When α-rhombohedral B (uniaxial strain ∥ [1-100]: +3%) is calculated with PBE0@PBE, the computed smallest direct gap is 3.221 eV. As measured, B (amorphous) has a smallest direct gap of 2.08 eV (298 K, onset of direct absorption, tentative assignment, 0.37 um film, optical absorption).
When TaNbO5 (Pm) is calculated with PET-OMAD-S (machine-learned potential), the volume is 13.8 Å³ per atom.
We ran PBE on Pd2SeTe (P-6m2) and found that its elastic constant C33 is 151.0 GPa, its elastic constant C44 is 7.27 GPa, its Poisson's ratio (Hill average) is 0.447, its longitudinal speed of sound in a polycrystal is 3.748 km/s, its transverse speed of sound in a polycrystal is 1.157 km/s and its elastic Debye temperature is 143.5 K.
We ran PBEsol on FeS (P4/nmm) (at 2 GPa) (remark: doubtful) and found that its lattice constant a is 3.544 Å, its lattice constant c is 4.808 Å, its density is 4.833 g/cm³, its mean distance to the nearest neighbour is 2.150 Å and its mean distance from the Fe site to its 8 nearest neighbours is 2.328 Å. Measurements on FeS (mackinawite, P4/nmm) at ambient pressure find a = 3.679 Å and a density of 4.3 g/cm³ (natural mineral, minor Ni, calculated from X-ray cell).
We ran mBJ on Li8ZrO6 (R-3) (remark: doubtful) and found that its mean electron effective mass is 3.44 electron masses.
We ran MACE-MPA-0 (machine-learned potential) on Mn6AuInC2 (P4/mmm) and found that its elastic constant C44 is 78.85 GPa.
When In5P2As2Sb (I-4m2) is calculated with GFN1-xTB (tight binding), the lowest optical phonon at the zone centre (negative if imaginary) is -28.35 cm⁻¹.
We ran PBE on BaPbSn2O6 (P4/mmm) (uniaxial strain ∥ [110]: -1%) and found that its mean transverse strain is 0.253 %.